1. product complex of the gas-phase protolysis Hf(N(CH3)2)3Cp + N2H4 → Hf(N(CH3)2)2(NH2NH)Cp + HN(CH3)2, total electron spin 0: ωB97X-D3(BJ) Hf-N internuclear distance for the bond broken in going from reactants to products 2.57 angstrom, bond order (Mayer) of the Hf–N bond broken on going from reactants to products 0.23, H-N internuclear distance for the bond broken in going from reactants to products 3.11 angstrom, bond order (Mayer) of the H–N bond broken on going from reactants to products 0.00, Hf–N distance (bond formed in the reaction) 2.10 angstrom, Mayer bond order for the hafnium–nitrogen bond established in the course of the reaction 1.31
2. SiH3CH3* → SiH2CH3* + H* elementary reaction on Si-terminated IrSi ((011) facet, axes b < a < c) with an F precoverage of 5.1 per nm², surface cell area 1.57 nm²: rev-vdW-DF2 (remark: this method missed its lab check on clean surfaces' barriers; the clean surface's value is doubtful) transition-state energy relative to that on the clean surface, both referenced to the gas phase -0.31 eV
3. wurtzite AlN (P6_3mc), Tc_Al, charge +1, spin 1/2, about Cs symmetry, nucleus: Al with 4 N at 1.86 to 1.95 Å, 2.93 Å from the atom with the most spin: PBEsol on HSE06 geometries (remark: the isotropic part lacks core polarization) ²⁷Al Fermi contact coupling A_iso 34.8 MHz, ²⁷Al anisotropic hyperfine constant b (A∥ = a + 2b) 2.52 MHz
4. aqueous-phase Ge–O hydrolysis of Ge(OH)3-OSiH3, a cluster mimicking the oxide on SiGe, with H3O⁺ as the acid, microsolvated with 1 extra H2O, 1 mol·L⁻¹ etchant, associative (via adduct): PBE0-D3(BJ)/SMD//B3LYP-D4 (remark: this method missed its lab check; the change with temperature is unreliable; with so few waters the barrier may be far off) log10 k (Eyring, per bond, k in s⁻¹, 80 °C, 1 M etchant) 2.2, log10 k (Eyring, per bond, k in s⁻¹, 160 °C, 1 M etchant) 2.5
5. amorphous In-Ga-O with In:Ga = 1:1, O atom (bonded to 1 In and 2 Ga; 3.62 Å from the defect) at interstitial H (charge +1; as a hydroxyl; nearest metals In at 2.4 Å, Ga at 2.4 Å, Ga at 2.5 Å, In at 2.6 Å and In at 3.8 Å): HSE06 on r2SCAN geometries (remark: such values missed their lab check; a learned potential made the glass) ¹⁷O quadrupolar coupling constant C_Q 3.67 MHz
6. amorphous In-Ga-Zn-O (In:Ga:Zn = 3:2:1), O atom (neighbours Ga at 1.91 Å (which has 5 O), In at 2.19 Å (6 O), In at 2.20 Å (5 O), In at 2.23 Å (5 O); 2.5 Å from the defect) at interstitial H (charge -1; as H on metal; nearest metals In at 1.8 Å, In at 2.2 Å, Zn at 2.8 Å, In at 3.2 Å and Ga at 3.4 Å): r2SCAN meta-GGA (remark: not checked against measurements; a learned potential made the glass; usually not the lowest form at this charge; without the cell's charged background, about 0.2 eV higher per unit of positive charge; with the core hole its sign may differ) O 1s binding energy shift in the initial-state approximation, relative to the O mean in the pristine film -0.50 eV, initial-state O 1s core-level shift (CLS) from the same atom's binding energy in the pristine structure -0.55 eV
7. reaction 5 MoOCl4(g) + 4 Si2Cl6(g) + 17 H2(g) → Mo5Si3(s) + 5 SiCl4(g) + 24 HCl(g) + 5 H2O(g): ωB97M(2) with measured sublimation enthalpies and rev-vdW-DF2's formation energy of the solid (remark: the same calculation in ωB97M-V missed its lab check) ΔrH(298 K) -3.08 eV
8. Ge–O bond cleavage in GeH(GeH3)2–OH (germanium cluster model) by H3PO4 in aqueous solution, 3 added explicit waters, c(etchant) = 1 mol/L, along the associative path: r2SCAN-D4/SMD//B3LYP-D4 (remark: this method missed its lab check; the change with temperature is unreliable; rough, as its top isn't a saddle) log10 k (Eyring, per bond, k in s⁻¹, 80 °C, 1 M etchant) 3.6, log10 k (Eyring, per bond, k in s⁻¹, 160 °C, 1 M etchant) 3.6